{"formula": "platinum gallium silicide Pt₈GaSi₂", "sg": "C2/m", "xc": "DFT-r2SCAN", "real part ε1 of the complex permittivity for 633 nm light": -9.0, "ε″(633 nm)": 22}
{"formula": "barium tin bismuth arsenide Ba₂SnBiAs", "sg": "P2₁/m", "xc": "r2SCAN+rVV10", "reflectivity for light of wavelength 450 nm [%]": 42, "reflectivity for light of wavelength 550 nm [%]": 38, "reflectivity for light of wavelength 633 nm [%]": 38, "reflectivity for light of wavelength 650 nm [%]": 37}
{"formula": "Zr-Ag-In compound Zr₁₂AgIn₃", "sg": "P4/mmm", "xc": "DFT-r2SCAN", "spectral width of the hyperbolic regime [eV]": 0.00, "mean imaginary part of the interband dielectric function from 800 to 2500 nm": 52}
{"formula": "Zr3FeCo8", "sg": "R3m", "xc": "DFT-r2SCAN", "formation energy [eV atom⁻¹]": -0.2}
{"formula": "Sr-Au-Sn compound SrAu₄Sn", "sg": "C2/m", "xc": "DFT-r2SCAN", "bare Drude plasma energy [eV]": 3.79, "lowest unscreened intraband plasma energy over electric-field directions [eV]": 3.71, "energy of the lowest-lying plasmon [eV]": 10.03, "plasmonic quality factor −ε1/ε2 at 633 nm": 0.68, "opaque-surface solar absorptance α_sol [%]": 33, "T_lum (film thickness 10 nm) [%]": 31}
{"formula": "Ba₉Y₂Si₆O₂₄", "sg": "R3̄", "xc": "r2SCAN + spin-orbit coupling", "magnitude of the valence-band spin splitting [meV]": 0.00, "VB spin-splitting coefficient α [eV Å]": 0.00, "spin-orbit-induced spin splitting in the conduction band [meV]": 0.00, "k-linear conduction-band spin-splitting coefficient [eV Å]": 0.00}
{"formula": "Y-Ag-Sn compound Y₂Ag₂Sn₃", "sg": "Cmcm", "xc": "DFT-r2SCAN", "total DOS at the Fermi energy calculated with SOC [per eV per atom]": 0.27}
{"formula": "LaBiO4", "sg": "I41/a", "xc": "DFT-r2SCAN", "r²SCAN energy gap without spin-orbit interaction [eV]": 1.63}
{"formula": "TlAsO₃", "sg": "R3̄", "xc": "r2SCAN+rVV10", "modulus of rigidity (G) [GPa]": 32.0, "tensile modulus [GPa]": 76.8, "negative ratio of transverse to axial strain": 0.20, "ρ_calc [g/cm³]": 6.99, "bulk modulus under hydrostatic loading [GPa]": 19.4, "AU": 6.1}
{"formula": "FeSb(P₂O₇)₂", "sg": "Pna2₁", "xc": "r2SCAN+U shifted to the HSE06 gap", "direct absorption onset at α = 1 μm⁻¹ [eV]": 4.25, "theoretical absorption onset energy minus bandgap [eV]": 0.02, "direct absorption onset at α = 10 μm⁻¹ [eV]": 4.39, "direct absorption coefficient at 589 nm [per μm]": 0.00, "theoretical maximum power conversion efficiency of a 0.5 μm thick solar cell from direct absorption [%]": 0.0}
{"formula": "barium strontium cadmium antimonide BaSrCdSb₂", "sg": "Cmc2₁", "xc": "r2SCAN+rVV10", "electron effective mass along [100] [m_0]": 0.13, "me*[001] [m_0]": 0.69, "electron effective mass along [010] [m_0]": 0.90}
{"formula": "V-W compound VW", "sg": "P2₁/m", "xc": "DFT-r2SCAN", "Fermi-level DOS projected onto V 3d orbitals (per eV per V atom)": 1.14, "Fermi-level DOS projected onto W 5d orbitals (per eV per W atom)": 0.42}